{"compound": "K2Te2O7", "space_group": "Imma, orthorhombic", "method": "r2SCAN shifted to the HSE06 gap", "calculated absorption onset relative to the band gap [eV]": 0.78, "E_onset (direct absorption, α = 10/μm) [eV]": 3.85, "absorption coefficient at 589 nm from direct transitions [per μm]": 0.00, "ideal solar cell efficiency η (thickness L = 0.5 μm, direct absorption) [%]": 3.8}
{"compound": "C3H14FInN2O6P2", "space_group": "P-1, triclinic", "method": "r2SCAN+rVV10", "average partial charge on nitrogen by Bader partitioning [e]": -1.17, "average partial charge on hydrogen by Bader partitioning [e]": 0.16, "average partial charge on indium by Bader partitioning [e]": 2.14, "average partial charge on carbon by Bader partitioning [e]": 0.19, "average partial charge on phosphorus by Bader partitioning [e]": 3.67, "average partial charge on oxygen by Bader partitioning [e]": -1.53}
{"compound": "Zn4MnS5 (zinc manganese sulfide)", "space_group": "Cm, monoclinic", "method": "DFT-HSE06", "calculated Eg (direct) [eV]": 3.36}
{"compound": "K5LaO4 (potassium lanthanum oxide)", "space_group": "Immm, orthorhombic", "method": "r2SCAN shifted to the HSE06 gap", "n(0)": 1.76, "electronic dielectric constant": 3.11, "n at 589 nm": 1.83, "birefringence in the long-wavelength limit": 0.030, "589 nm birefringence": 0.038, "Abbe coefficient": 14}
{"compound": "SrSn3Se4", "space_group": "Pm", "method": "r2SCAN+rVV10", "second-order elastic constant C44 [GPa]": 14.1, "second-order elastic constant C55 [GPa]": 12.2, "second-order elastic constant C66 [GPa]": 42.9, "second-order elastic constant C15 [GPa]": 4.6, "second-order elastic constant C25 [GPa]": -1.0, "second-order elastic constant C35 [GPa]": 7.4}
{"compound": "C11H16O8", "space_group": "P21", "method": "r2SCAN+rVV10", "energy separation between the two highest valence bands [eV]": 0.07}
{"compound": "intermetallic Ta10W", "space_group": "C2/m, monoclinic", "method": "DFT-r2SCAN", "ΔHf [eV per atom]": -0.02}
{"compound": "intermetallic Ca4Au5Zn3", "space_group": "Pm, monoclinic", "method": "DFT-r2SCAN", "second-order elastic constant C46 [GPa]": -0.7}